At the PET-MAD-S 1.6+D3(BJ) (machine-learned potential) level, GaAlAsSb in Pmc21 (+1% biaxial strain in the (100) plane) shows a minimum optical phonon frequency ω_min at the Γ point (imaginary modes negative) of 56.88 cm^-1.